## high-temperature clinoenstatite (magnesium metasilicate), uniaxial [010] strain of -1%
PBEsol results
lattice parameter a: 10.12 Å
lattice constant b: 8.641 Å
lattice constant c: 5.334 Å
ρ_calc: 3.094 g/cm^3
⟨d_NN⟩: 1.702 Å
shortest Mg–neighbor distance in the first coordination shell: 1.999 Å
lab value: unstrained MgSiO3 (orthopyroxene, Pbca): density = 3.204 g/cm³

## NaCoCrF₆ (P4₂nm, no. 102)
PBE+U results
lattice parameter a: 4.869 Å
lattice constant c: 9.594 Å